Relaxed structures from a DFT study of Au on Al's site in Al8SbAs7 (F-43m)

They can include metastable forms and reference structures, such as a clean host or a free molecule. Learned potentials proposed many of the starting structures, and made any amorphous part.

A periodic cell (Al63As56AuSb8, charge +1, atomic moments summing to 0.6 μB), relaxed in r2SCAN:
128
Lattice="-11.485 0 11.485 0 11.485 11.485 -11.485 11.485 0" pbc="T T T"
As -2.885 2.89 0.004
As -8.595 8.599 0.017
As -2.879 0.018 2.886
As -5.732 2.876 2.872
As -0.076 2.902 2.865
As -8.605 5.749 2.876
As -2.877 5.754 2.876
As -11.462 8.597 2.897
As -5.726 8.605 2.883
As -8.589 11.355 2.944
Al -4.307 4.318 4.309
Al -7.162 7.174 4.316
Al -12.924 12.912 4.332
Al -10.042 10.008 4.372
Sb -5.74 0.005 5.738
As -8.607 2.878 5.745
As -2.87 2.886 5.749
Sb -11.481 5.747 5.739
As -5.726 5.749 5.746
Sb -0.002 5.742 5.738
As -11.487 11.481 5.748
As -8.622 14.34 5.74
As -8.587 8.594 5.77
Sb -5.726 11.482 5.758
Al -7.167 4.322 7.163
Al -9.997 7.25 7.236
Al -4.298 7.184 7.178
Al -12.925 10.054 7.176
Al -10.06 12.911 7.179
Al -15.724 12.969 7.237
Al -7.223 9.993 7.254
Al -12.974 15.735 7.251
As -5.728 2.889 8.602
As -8.596 5.772 8.586
As -11.497 8.621 8.612
As -5.706 8.626 8.63
As -14.358 11.479 8.62
As -8.611 11.492 8.616
As -11.477 14.356 8.617
As -5.75 14.354 8.606
As -8.614 17.214 8.608
As -14.34 17.254 8.627
Al -10.088 4.387 9.978
Al -12.934 7.19 10.042
Al -7.235 7.256 9.987
Al -9.993 9.995 9.987
Al -18.641 12.911 10.016
Al -12.979 12.98 9.992
Al -15.715 15.734 9.99
Al -15.808 10.058 10.053
Al -4.294 10.08 10.069
Al -7.174 12.922 10.053
Al -10.05 15.793 10.056
Al -12.892 18.669 10.07
As -8.646 2.933 11.321
Sb -17.224 5.746 11.488
Sb -5.75 5.737 11.473
As -11.499 5.764 11.469
As -14.363 8.625 11.474
As -8.613 8.62 11.487
Sb -22.916 11.546 11.501
As -17.244 11.489 11.484
Sb -11.481 11.49 11.486
As -5.744 11.492 11.491
As -14.355 14.355 11.492
As -8.609 14.358 11.481
As -11.478 17.223 11.491
As -14.311 20.139 11.492
Al -12.939 4.344 12.899
Al -10.063 7.184 12.902
Al -18.639 10.03 12.934
Al -7.175 10.057 12.916
Al -15.801 12.913 12.906
Al -4.314 12.926 12.915
Al -12.915 15.793 12.916
Al -10.047 18.65 12.921
Al -15.728 7.245 12.975
Al -12.983 9.996 12.974
Au -21.302 13.008 13.041
Al -9.987 12.985 12.98
Al -18.768 15.697 12.979
Al -7.234 15.735 12.98
Al -15.726 18.729 12.994
Al -12.937 21.502 13.065
As -8.626 5.746 14.34
As -17.25 14.336 14.339
As -11.479 8.62 14.35
As -5.75 8.611 14.354
As -14.359 11.495 14.351
As -8.609 11.484 14.355
As -11.487 14.36 14.356
As -14.364 17.214 14.352
Al -12.975 7.248 15.727
Al -15.721 9.994 15.738
Al -18.734 12.946 15.734
Al -7.234 12.986 15.73
Al -21.462 15.71 15.714
Al -9.987 15.737 15.731
Al -12.994 18.711 15.739
Al -15.738 21.466 15.738
Al -10.05 10.058 15.787
Al -12.919 12.923 15.788
Al -15.819 15.786 15.781
Al -18.66 18.65 15.788
As -14.339 8.624 17.246
As -8.613 8.607 17.209
As -11.48 11.492 17.217
As -14.371 14.356 17.207
As -17.236 17.22 17.218
As -14.363 20.095 17.234
Al -10.053 12.928 18.642
Al -18.663 15.787 18.647
Al -12.899 10.073 18.662
Al -15.719 12.981 18.732
Al -13.004 15.746 18.694
Al -21.457 18.725 18.723
Al -15.806 18.655 18.653
Al -18.714 21.462 18.704
As -14.32 11.491 20.126
As -8.599 11.497 20.07
As -11.485 14.384 20.061
As -14.366 17.236 20.09
As -22.962 20.125 20.121
As -17.226 20.096 20.094
Al -12.963 13.048 21.476
Al -15.746 15.741 21.462
Al -18.716 18.711 21.466
Al -21.396 21.484 21.484

A periodic cell (Al63As56AuSb8, atomic moments summing to 1.1 μB), relaxed in r2SCAN:
128
Lattice="-11.485 0 11.485 0 11.485 11.485 -11.485 11.485 0" pbc="T T T"
As -8.61 8.607 0.012
As -2.87 0.008 2.873
As -5.731 2.876 2.871
As -8.608 5.749 2.874
As -11.475 8.604 2.884
As -5.724 8.595 2.88
As -8.569 11.341 2.959
Al -4.302 4.314 4.31
Al -7.163 7.169 4.317
Al -12.902 12.914 4.297
Al -10.046 10.003 4.357
Sb -5.741 0.005 5.74
As -8.61 2.876 5.743
As -2.861 2.87 5.731
Sb -11.486 5.749 5.738
As -5.728 5.742 5.746
As -14.361 8.615 5.746
As -11.484 11.478 5.739
As -8.618 14.344 5.738
As -8.595 8.589 5.767
Al -7.168 4.316 7.168
Al -9.994 7.241 7.238
Al -4.299 7.179 7.176
Al -7.225 9.989 7.246
Al -12.923 10.059 7.173
Al -10.057 12.911 7.17
Al -15.727 12.983 7.232
Al -12.974 15.729 7.235
As -8.614 0.016 8.605
As -11.484 2.895 8.59
As -5.742 2.876 8.606
As -14.361 5.756 8.607
As -8.601 5.764 8.59
As -2.861 5.752 8.614
As -17.23 8.618 8.61
As -11.494 8.622 8.608
As -5.719 8.618 8.623
As -14.364 11.481 8.615
As -8.612 11.49 8.612
As -11.479 14.353 8.614
As -5.753 14.356 8.612
As -8.612 17.217 8.61
Al -10.069 4.368 10.001
Al -12.93 7.195 10.045
Al -7.231 7.244 9.99
Al -9.991 9.993 9.987
Al -18.676 12.936 10.048
Al -12.983 12.979 9.989
Al -15.728 15.734 9.986
Al -15.816 10.066 10.057
Al -4.291 10.06 10.058
Al -7.175 12.917 10.054
Al -10.055 15.796 10.053
Al -12.907 18.665 10.056
As -8.627 2.97 11.382
As -14.366 2.886 11.485
Sb -17.229 5.748 11.482
Sb -5.733 5.75 11.484
As -11.498 5.764 11.464
As -14.368 8.628 11.475
As -8.612 8.62 11.487
Sb -22.924 11.539 11.525
As -17.255 11.493 11.488
Sb -11.484 11.488 11.482
As -5.734 11.487 11.481
As -14.358 14.355 11.49
As -8.613 14.36 11.48
As -11.483 17.228 11.486
As -14.328 20.117 11.487
Al -12.928 4.336 12.896
Al -10.061 7.18 12.902
Al -18.644 10.024 12.934
Al -7.171 10.06 12.912
Al -15.81 12.917 12.909
Al -4.307 12.921 12.914
Al -12.918 15.796 12.914
Al -10.052 18.656 12.921
Al -15.726 7.237 12.974
Al -12.984 9.997 12.974
Al -9.989 12.981 12.977
Al -18.746 15.729 12.965
Al -7.233 15.736 12.979
Al -15.721 18.732 12.981
Al -12.946 21.494 13.004
Au -21.274 12.997 13.062
As -11.533 2.916 14.34
As -8.619 5.756 14.343
As -11.48 8.62 14.348
As -17.252 14.344 14.343
As -14.357 5.747 14.355
As -5.749 8.616 14.351
As -14.361 11.495 14.35
As -8.612 11.482 14.355
As -11.488 14.36 14.353
As -14.365 17.215 14.355
Al -12.972 7.239 15.727
Al -15.723 9.988 15.735
Al -18.736 12.947 15.727
Al -7.234 12.983 15.729
Al -21.462 15.715 15.704
Al -9.99 15.737 15.731
Al -12.991 18.716 15.731
Al -15.735 21.475 15.731
Al -10.057 10.058 15.791
Al -12.918 12.918 15.788
Al -15.82 15.786 15.781
Al -18.662 18.658 15.788
As -14.34 8.616 17.237
As -8.615 8.616 17.214
Sb -17.204 11.486 17.245
As -11.486 11.491 17.225
As -14.365 14.358 17.206
Sb -22.964 17.221 17.219
As -17.234 17.227 17.221
Al -18.664 15.789 18.647
Al -12.906 10.06 18.665
Al -10.055 12.927 18.652
Al -15.713 12.988 18.737
Al -12.996 15.741 18.702
Al -21.467 18.724 18.722
Al -15.804 18.661 18.654
Al -18.725 21.479 18.715
As -14.324 11.493 20.121
As -22.963 20.113 20.112
Al -12.949 13.017 21.493
Al -15.741 15.741 21.465
Al -18.725 18.722 21.471
Al -21.45 21.493 21.495

A periodic cell (Al63As56AuSb8, charge -2), relaxed in r2SCAN:
128
Lattice="-11.485 0 11.485 0 11.485 11.485 -11.485 11.485 0" pbc="T T T"
As -2.863 2.863 0
As -8.622 8.623 -0.001
As -5.735 2.872 2.875
As -0.1 2.921 2.926
As -2.88 5.749 2.874
As -8.614 5.752 2.874
As -5.736 8.604 2.872
As -8.562 11.38 2.927
As -14.347 11.482 2.865
Al -4.304 4.317 4.318
Al -7.17 7.183 4.317
Al -10.03 10.046 4.304
Al -12.923 12.942 4.304
Sb -11.493 5.744 5.748
As -5.743 5.743 5.745
Sb -17.225 11.477 5.748
As -11.488 11.482 5.729
As -8.625 14.346 5.732
As -8.614 2.871 5.753
As -2.881 2.871 5.751
As -8.617 8.604 5.751
As -2.87 8.619 5.757
Al -7.17 4.315 7.182
Al -9.982 7.237 7.237
Al -4.31 7.176 7.18
Al -7.225 9.99 7.227
Al -12.912 10.058 7.164
Al -10.059 12.913 7.159
Al -15.732 12.99 7.237
Al -12.982 15.748 7.229
As -5.734 2.87 8.603
As -8.616 5.751 8.604
As -2.871 5.752 8.623
As -11.495 8.611 8.613
As -5.736 8.616 8.621
As -14.36 11.474 8.612
As -8.615 11.485 8.608
As -2.853 11.488 8.639
As -11.487 14.356 8.609
As -5.754 14.355 8.616
As -8.614 17.218 8.616
As -11.481 20.118 8.637
Al -10.031 4.304 10.044
Al -7.224 7.221 9.996
Al -9.989 9.984 9.988
Al -18.665 12.939 10.045
Al -12.986 12.98 9.988
Al -15.75 15.747 9.997
Al -12.913 7.162 10.06
Al -4.296 10.05 10.055
Al -15.808 10.057 10.06
Al -7.175 12.909 10.053
Al -10.062 15.796 10.053
Al -12.92 18.677 10.056
As -8.554 2.931 11.369
Sb -17.223 5.745 11.484
As -11.489 5.726 11.484
As -14.36 8.61 11.478
As -8.616 8.603 11.489
As -17.244 11.481 11.484
Sb -11.492 11.478 11.485
As -5.739 11.483 11.488
As -14.367 14.354 11.488
As -8.614 14.357 11.482
Sb -17.225 17.232 11.525
As -11.488 17.233 11.487
As -14.338 20.119 11.493
Sb -22.843 11.612 11.616
Al -12.922 4.3 12.946
Al -10.058 7.154 12.916
Al -18.669 10.047 12.944
Al -7.175 10.047 12.912
Al -15.816 12.912 12.915
Al -4.294 12.917 12.92
Al -18.767 15.69 12.948
Al -12.922 15.794 12.912
Al -10.054 18.677 12.918
Al -12.916 21.539 12.922
Al -15.732 7.237 12.994
Al -12.988 9.983 12.988
Al -9.994 12.976 12.98
Al -7.233 15.737 12.984
Al -15.717 18.737 12.973
Au -21.259 13.19 13.174
As -17.245 14.343 14.35
As -8.626 5.727 14.351
As -11.486 8.602 14.36
As -5.752 8.609 14.358
As -14.368 11.485 14.36
As -8.615 11.477 14.36
As -11.492 14.356 14.359
As -14.359 17.217 14.358
As -11.489 20.107 14.35
Al -18.763 12.941 15.699
Al -7.233 12.979 15.74
Al -21.517 15.697 15.702
Al -9.99 15.737 15.739
Al -12.975 18.724 15.722
Al -15.73 21.479 15.721
Al -12.981 7.224 15.754
Al -15.75 9.993 15.752
Al -10.062 10.047 15.799
Al -12.922 12.908 15.798
Al -15.814 15.777 15.779
Al -18.677 18.641 15.781
As -8.615 8.609 17.221
Sb -17.221 11.52 17.243
As -11.488 11.483 17.235
As -14.361 14.354 17.219
Sb -22.941 17.236 17.241
As -17.237 17.217 17.221
As -14.361 20.094 17.23
Al -18.677 15.778 18.647
Al -12.919 10.051 18.68
Al -10.054 12.915 18.679
Al -15.714 12.972 18.745
Al -12.978 15.717 18.727
Al -21.485 18.738 18.743
Al -15.803 18.651 18.655
Al -18.737 21.478 18.728
As -11.49 14.347 20.109
As -14.36 17.226 20.098
As -17.228 20.094 20.097
As -20.108 22.965 20.11
Al -12.916 12.919 21.543
Al -15.73 15.718 21.483
Al -18.735 18.725 21.485
Al -21.537 21.54 21.542

A periodic cell (Al63As56AuSb8, charge -1, atomic moments summing to 0.5 μB), relaxed in r2SCAN:
128
Lattice="-11.485 0 11.485 0 11.485 11.485 -11.485 11.485 0" pbc="T T T"
As -2.884 2.881 0.004
As -8.604 8.607 0.006
As -2.884 0.003 2.883
As -5.738 2.873 2.875
As -0.126 2.889 2.893
As -8.613 5.75 2.874
As -2.888 5.756 2.875
As -11.481 8.607 2.881
As -5.729 8.598 2.875
As -8.594 11.364 2.892
Al -4.308 4.316 4.317
Al -7.17 7.179 4.317
Al -10.033 10.035 4.321
Al -12.941 12.937 4.323
As -8.612 2.874 5.75
As -5.742 5.744 5.745
As -11.495 11.477 5.73
As -8.636 14.335 5.715
As -2.888 2.875 5.758
As -8.612 8.598 5.757
As -2.862 8.62 5.762
Al -7.169 4.317 7.18
Al -9.99 7.236 7.236
Al -4.309 7.177 7.177
Al -7.23 9.985 7.237
Al -12.918 10.051 7.164
Al -10.065 12.908 7.158
Al -15.734 12.981 7.237
Al -12.984 15.743 7.235
As -8.601 0.003 8.604
As -11.483 2.882 8.604
As -5.727 2.875 8.599
As -8.612 5.757 8.599
As -2.863 5.763 8.623
As -11.5 8.608 8.611
As -5.725 8.62 8.624
As -14.361 11.47 8.609
As -8.62 11.486 8.607
As -11.486 14.353 8.607
As -5.762 14.352 8.603
As -8.619 17.211 8.604
Al -10.033 4.319 10.033
Al -7.228 7.232 9.99
Al -9.994 9.983 9.984
Al -18.647 12.938 10.032
Al -7.182 12.911 10.048
Al -12.987 12.976 9.984
Al -15.735 15.744 9.988
Al -10.06 15.791 10.048
Al -12.918 7.162 10.054
Al -15.806 10.051 10.053
Al -4.301 10.061 10.064
Al -12.908 18.672 10.064
As -8.592 2.891 11.362
As -11.494 5.725 11.477
As -14.361 8.608 11.473
As -8.62 8.604 11.485
Sb -22.918 11.536 11.541
As -17.241 11.478 11.477
Sb -11.491 11.479 11.479
As -5.748 11.487 11.489
As -14.364 14.353 11.484
As -8.616 14.356 11.48
Sb -17.224 17.23 11.498
As -11.483 17.225 11.489
Sb -5.745 17.227 11.48
As -14.333 20.123 11.492
Al -12.938 4.319 12.938
Al -10.064 7.155 12.907
Al -18.649 10.036 12.938
Al -7.182 10.045 12.911
Al -15.812 12.908 12.906
Al -4.308 12.918 12.918
Al -18.761 15.693 12.928
Al -12.923 15.791 12.911
Al -10.053 18.665 12.918
Al -15.735 7.236 12.981
Al -12.986 9.984 12.977
Al -9.995 12.976 12.976
Al -7.238 15.734 12.981
Al -15.725 18.731 12.973
Al -12.949 21.509 13.001
Au -21.369 13.091 13.086
As -8.635 5.713 14.334
As -17.255 14.336 14.334
As -11.485 8.605 14.352
As -5.762 8.6 14.352
As -14.364 11.486 14.352
As -8.615 11.479 14.355
As -11.491 14.356 14.355
As -14.367 17.211 14.352
Al -12.982 7.233 15.743
Al -15.733 9.986 15.741
Al -18.763 12.93 15.691
Al -7.237 12.979 15.735
Al -21.526 15.691 15.691
Al -9.99 15.734 15.734
Al -12.988 18.713 15.725
Al -15.746 21.464 15.726
Al -10.059 10.046 15.79
Al -12.922 12.912 15.79
Al -15.825 15.774 15.772
Al -18.683 18.628 15.772
As -8.618 8.6 17.21
Sb -17.226 11.494 17.23
As -11.482 11.487 17.224
As -14.368 14.353 17.209
Sb -22.957 17.228 17.23
As -17.242 17.213 17.214
Sb -11.492 17.227 17.226
As -14.366 20.089 17.227
Sb -17.229 22.963 17.227
Al -18.684 15.774 18.631
Al -15.808 18.647 18.649
Al -12.907 10.062 18.672
Al -10.052 12.918 18.665
Al -15.724 12.975 18.732
Al -12.99 15.726 18.711
Al -21.483 18.731 18.731
Al -18.73 21.464 18.711
As -14.333 11.491 20.124
As -14.365 17.226 20.091
As -22.963 20.123 20.124
As -17.229 20.09 20.091
Al -12.947 12.998 21.509
Al -15.746 15.726 21.466
Al -18.73 18.713 21.469
Al -21.455 21.511 21.509

A periodic cell (Al63As56AuSb8, charge +2), relaxed in r2SCAN:
128
Lattice="-11.485 0 11.485 0 11.485 11.485 -11.485 11.485 0" pbc="T T T"
As -8.594 8.601 0.021
As -2.877 0.019 2.88
As -5.729 2.876 2.867
As -0.073 2.916 2.856
As -8.604 5.751 2.873
As -11.46 8.595 2.899
As -5.728 8.608 2.883
As -8.598 11.363 2.941
Al -4.308 4.317 4.301
Al -7.162 7.172 4.313
Al -12.914 12.894 4.326
Al -10.044 10.001 4.375
Sb -5.739 0.011 5.737
As -8.607 2.883 5.739
As -2.864 2.886 5.738
As -5.722 5.75 5.74
Sb -11.48 5.753 5.737
As -8.616 14.344 5.747
As -14.362 8.617 5.752
As -8.584 8.595 5.768
As -11.48 11.48 5.751
Al -7.167 4.325 7.154
Al -4.298 7.183 7.171
Al -9.999 7.254 7.236
Al -12.924 10.056 7.18
Al -10.055 12.911 7.182
Al -15.72 12.964 7.237
Al -12.968 15.718 7.249
Al -7.222 9.992 7.253
As -8.603 0.026 8.585
As -5.732 2.896 8.601
As -14.366 5.76 8.604
As -8.591 5.778 8.579
As -2.849 5.769 8.617
As -17.225 8.62 8.608
As -11.496 8.626 8.612
As -5.701 8.63 8.625
As -14.356 11.483 8.623
As -8.607 11.495 8.616
As -11.471 14.354 8.62
As -8.614 17.219 8.608
Al -10.091 4.402 9.969
Al -12.935 7.198 10.039
Al -7.236 7.263 9.981
Al -9.991 9.996 9.986
Al -18.645 12.913 10.023
Al -12.978 12.983 9.994
Al -15.708 15.728 9.986
Al -15.809 10.064 10.052
Al -4.292 10.085 10.066
Al -7.17 12.924 10.053
Al -10.048 15.796 10.056
Al -12.888 18.665 10.068
As -8.651 2.962 11.334
As -14.369 2.894 11.486
Sb -17.225 5.75 11.486
As -11.496 5.778 11.464
Sb -5.74 5.753 11.462
As -14.365 8.633 11.472
As -8.61 8.626 11.486
As -17.245 11.496 11.486
Sb -11.479 11.493 11.485
As -5.74 11.494 11.488
Sb -22.918 11.557 11.517
As -14.355 14.358 11.493
As -8.608 14.36 11.478
As -11.477 17.224 11.49
As -14.31 20.139 11.484
Al -12.94 4.357 12.879
Al -10.063 7.194 12.898
Al -18.634 10.03 12.926
Al -7.173 10.063 12.914
Al -15.802 12.92 12.906
Al -4.312 12.928 12.91
Al -12.914 15.797 12.916
Al -10.048 18.646 12.921
Al -15.726 7.249 12.966
Al -12.985 10.001 12.972
Au -21.294 13.015 13.039
Al -9.986 12.988 12.978
Al -18.757 15.709 12.984
Al -7.233 15.732 12.977
Al -15.72 18.734 12.996
Al -12.94 21.485 13.066
As -8.619 5.766 14.339
As -11.478 8.629 14.346
As -14.36 11.503 14.349
As -17.247 14.346 14.341
As -14.362 5.757 14.358
As -5.747 8.618 14.351
As -8.608 11.488 14.353
As -11.488 14.363 14.353
As -14.362 17.218 14.351
Al -12.975 7.254 15.715
Al -15.72 9.995 15.73
Al -18.729 12.952 15.731
Al -7.234 12.989 15.725
Al -21.436 15.701 15.701
Al -9.989 15.738 15.726
Al -12.998 18.713 15.741
Al -15.735 21.464 15.738
Al -10.049 10.064 15.785
Al -12.92 12.929 15.784
Al -15.817 15.794 15.783
Al -18.651 18.662 15.792
Sb -11.493 5.744 17.217
As -14.339 8.628 17.243
As -8.61 8.618 17.208
Sb -17.208 11.487 17.244
As -11.478 11.5 17.21
As -14.369 14.363 17.205
As -17.234 17.227 17.219
Al -10.056 12.937 18.635
Al -12.896 10.081 18.654
Al -15.713 12.986 18.731
Al -18.655 15.795 18.651
Al -13.005 15.75 18.693
Al -21.446 18.727 18.717
Al -15.806 18.659 18.652
Al -18.713 21.465 18.706
As -11.479 8.646 20.117
As -14.315 11.494 20.122
As -17.233 14.359 20.092
As -11.482 14.392 20.058
Al -12.96 13.054 21.47
Al -15.742 15.743 21.457
Al -18.712 18.713 21.46
Al -21.384 21.477 21.479

A periodic cell (Al31As28AuSb4, charge +2), relaxed in HSE06:
64
Lattice="0 11.485 0 -11.485 0 0 0 0 11.485" pbc="T T T"
As -5.755 0.013 -0.001
As -2.893 2.878 0.017
As -11.475 5.731 0.001
As -8.612 8.597 0.017
As -2.834 8.655 0.001
Sb -11.454 0.037 0.052
Al -4.326 1.421 1.435
Al -7.239 4.249 1.447
Al -1.438 4.308 1.403
Al -10.068 7.163 1.435
Al -7.181 10.054 1.399
Au -9.875 1.632 1.505
Al -4.235 7.256 1.462
Al -1.489 10.002 1.561
As -5.747 2.881 2.845
As -8.611 5.739 2.844
As -2.894 0.01 2.885
As -2.882 5.732 2.871
As -11.479 8.598 2.884
As -5.761 8.607 2.87
As -0.097 2.825 2.962
As -8.658 11.403 2.955
Al -7.269 1.56 4.216
Al -9.936 4.219 4.217
Al -1.516 7.234 4.234
Al -4.258 9.973 4.233
Al -4.334 4.312 4.304
Al -7.181 7.154 4.302
Al -1.498 1.381 4.388
Al -10.106 9.999 4.381
As -2.896 2.889 5.742
Sb -0.022 5.733 5.732
As -5.741 5.75 5.736
As -8.602 8.595 5.739
Sb -5.758 11.468 5.731
As -8.616 2.875 5.781
As -2.878 8.613 5.758
As -0.018 11.471 5.774
Al -10.069 1.42 7.175
Al -4.252 1.528 7.237
Al -7.158 4.333 7.175
Al -1.515 4.252 7.24
Al -9.962 7.239 7.237
Al -4.317 7.173 7.176
Al -7.239 9.973 7.239
Al -1.441 10.048 7.19
As -8.589 0.028 8.593
As -11.46 2.899 8.594
As -5.726 2.896 8.595
As -8.596 5.763 8.597
As -2.861 5.772 8.619
As -5.718 8.628 8.618
As -0.01 8.632 8.646
As -2.858 11.479 8.644
Al -7.131 1.447 10.007
Al -1.487 1.592 9.977
Al -4.246 4.272 9.978
Al -10.04 4.353 10.011
Al -7.218 7.243 9.978
Al -9.897 10.005 9.978
Al -1.427 7.173 10.08
Al -4.315 10.06 10.079
As -8.565 2.916 11.344
Sb -5.728 5.762 11.477

A periodic cell (Al31As28AuSb4, charge +1, net moment 1 μB), relaxed in HSE06:
64
Lattice="0 11.485 0 -11.485 0 0 0 0 11.485" pbc="T T T"
Sb -11.464 0.022 0.05
As -2.899 2.881 0.012
As -8.605 8.587 0.012
As -2.842 8.644 -0.001
Al -4.33 1.418 1.43
Al -7.246 4.24 1.441
Al -1.457 4.318 1.417
Al -10.068 7.156 1.43
Al -7.168 10.029 1.417
Au -9.879 1.607 1.513
Al -4.24 7.247 1.474
Al -1.494 9.992 1.56
As -5.76 2.867 2.844
As -8.619 5.726 2.844
As -2.9 0.002 2.886
As -0.122 2.833 2.914
As -2.893 5.736 2.874
As -5.75 8.594 2.874
As 0.001 8.586 2.886
As -8.653 11.364 2.914
Al -7.276 1.512 4.21
Al -9.974 4.21 4.21
Al -4.339 4.301 4.3
Al -7.185 7.147 4.3
Al -1.517 7.225 4.251
Al -4.261 9.969 4.251
Al -1.49 1.397 4.363
Al -10.09 9.996 4.364
As -8.626 2.86 5.747
As -2.898 2.881 5.742
As -5.745 5.741 5.735
Sb -0.011 5.726 5.728
As -8.605 8.588 5.742
Sb -5.76 11.475 5.728
As -2.874 8.613 5.763
As -0.015 11.471 5.756
Al -10.067 1.419 7.169
Al -4.249 1.511 7.238
Al -1.511 4.248 7.234
Al -7.174 4.312 7.16
Al -9.975 7.237 7.238
Al -4.317 7.169 7.175
Al -7.238 9.975 7.234
Al -1.434 10.052 7.189
As -8.595 0.019 8.594
As -11.467 2.891 8.594
As -5.734 2.884 8.587
As -8.602 5.753 8.587
As -2.865 5.763 8.615
As -5.724 8.621 8.616
As -0.004 8.634 8.646
As -2.852 11.482 8.646
Al -7.143 1.447 10.015
Al -1.478 1.579 10.001
Al -10.04 4.343 10.015
Al -4.255 4.263 9.976
Al -7.224 7.231 9.976
Al -9.907 10.008 10.001
Al -1.429 7.172 10.073
Al -4.314 10.057 10.073
As -8.573 2.914 11.342
As -5.758 0.001 11.482
As 0 5.728 11.482
Sb -5.731 5.756 11.474

A periodic cell (Al31As28AuSb4), relaxed in HSE06:
64
Lattice="0 11.485 0 -11.485 0 0 0 0 11.485" pbc="T T T"
As -2.885 2.867 0.005
As -8.619 8.601 0.005
Sb -11.459 0.027 0.051
Al -4.326 1.421 1.431
Al -7.244 4.242 1.444
Al -1.438 4.292 1.427
Al -10.066 7.16 1.431
Al -7.194 10.048 1.427
Au -9.86 1.626 1.506
Al -4.24 7.246 1.479
Al -1.486 10 1.511
As -5.759 2.867 2.851
As -0.085 2.851 2.94
As -8.619 5.728 2.851
As -2.883 5.731 2.868
As -5.755 8.603 2.868
As -0.005 8.598 2.875
As -8.636 11.401 2.94
As -2.889 11.481 2.875
Al -7.265 1.5 4.229
Al -9.986 4.221 4.229
Al -1.507 7.223 4.246
Al -4.263 9.979 4.246
Al -1.476 1.404 4.347
Al -4.332 4.299 4.299
Al -7.188 7.154 4.298
Al -10.082 10.011 4.347
As -2.893 2.876 5.74
As -5.747 5.739 5.733
Sb -0.004 5.737 5.737
As -8.61 8.593 5.74
As -2.878 8.608 5.75
Sb -5.75 11.482 5.737
As -8.62 2.866 5.753
As -0.016 11.47 5.755
Al -10.065 1.421 7.173
Al -4.247 1.501 7.237
Al -1.504 4.245 7.231
Al -7.175 4.311 7.168
Al -9.985 7.239 7.237
Al -4.319 7.168 7.173
Al -7.241 9.982 7.231
Al -1.442 10.045 7.186
As -8.608 0.007 8.603
As -11.479 2.878 8.603
As -5.73 2.879 8.59
As -8.607 5.756 8.59
As -2.869 5.753 8.612
As -5.733 8.617 8.612
As -0.008 8.62 8.63
As -2.866 11.478 8.631
Al -7.156 1.448 10.018
Al -1.476 1.516 10.003
Al -10.039 4.33 10.018
Al -4.254 4.255 9.986
Al -7.231 7.232 9.986
Al -9.97 10.01 10.003
Al -1.433 7.167 10.066
Al -4.319 10.054 10.066
As -8.546 2.94 11.345
As -5.762 0.001 11.482
As 0 5.724 11.482
Sb -5.728 5.759 11.482
As -2.857 8.629 11.48

A periodic cell (Al31As28AuSb4, charge -1, net moment 1 μB), relaxed in HSE06:
64
Lattice="0 11.485 0 -11.485 0 0 0 0 11.485" pbc="T T T"
Sb -5.743 5.744 0.003
Sb -11.448 0.039 0.051
Al -4.331 1.418 1.421
Al -7.274 4.213 1.434
Al -1.472 4.322 1.446
Al -10.069 7.156 1.421
Al -7.165 10.015 1.446
Al -4.248 7.24 1.48
Al -1.48 10.007 1.5
Au -9.888 1.6 1.597
As -5.773 2.853 2.849
As -8.635 5.714 2.849
As -0.135 2.886 2.88
As -2.906 5.749 2.873
As -5.738 8.582 2.873
As -0.005 8.597 2.871
As -8.601 11.352 2.88
As -2.89 11.482 2.87
Al -7.28 1.44 4.203
Al -10.047 4.207 4.203
Al -1.507 7.224 4.249
Al -4.263 9.98 4.249
Al -1.464 1.443 4.31
Al -4.343 4.291 4.292
Al -7.196 7.144 4.292
Al -10.045 10.023 4.311
Sb -5.744 0.005 5.741
As -8.638 2.849 5.709
As -2.902 2.872 5.739
Sb -11.483 5.744 5.741
As -5.757 5.73 5.732
As -8.615 8.585 5.739
As -0.01 11.477 5.72
As -2.874 8.613 5.753
Al -7.198 4.289 7.146
Al -10.068 1.419 7.158
Al -4.246 1.496 7.241
Al -1.508 4.248 7.221
Al -9.991 7.241 7.241
Al -4.322 7.165 7.168
Al -7.24 9.98 7.221
Al -1.428 10.059 7.174
As -8.612 0.001 8.596
As -2.856 -0.001 8.629
As -5.748 2.869 8.585
As -0.001 2.876 8.596
As -8.618 5.739 8.585
As -2.877 5.749 8.61
As -5.738 8.61 8.61
As -0.003 8.631 8.629
Al -7.177 1.448 10.032
Al -1.471 1.513 10.02
Al -4.271 4.249 9.979
Al -10.039 4.311 10.032
Al -7.238 7.216 9.98
Al -9.974 10.016 10.02
Al -1.433 7.173 10.056
Al -4.314 10.054 10.056
As -8.593 2.895 11.366
As -2.895 2.877 11.483
As -0.014 5.725 11.475
As -8.61 8.592 11.483
As -2.861 8.626 11.477
As -5.762 11.473 11.475
